* Zr3In2S6 (zirconium indium sulfide) [C2/m, no. 12], biaxial ε∥ = -0.75%, (010) plane: r2SCAN meta-GGA atomic volume 23.6 Å³ per atom